crystal & case & theory & remark & shortest bond length Ti-O [Å] & longest bond length Ti-O [Å] & bond length Ti-N (to the adsorbate) [Å] \\
\hline
pristine anatase TiO$_{2}$(101) & surface Ti atom (bonded to 5 O, and to N of the adsorbate; 0.7 Å below the adsorbate-free surface's top heavy atom) beside the adsorbed product of the step Hf(NMe2)3* → Hf(NMe2)2* + NMe2* (earlier: Hf(NMe2)4 dissociates at its bond to NMe2), surface coverage 0.86 nm⁻² & r²SCAN+rVV10 & the product may have lower forms & 1.91 & 2.09 & 2.18 \\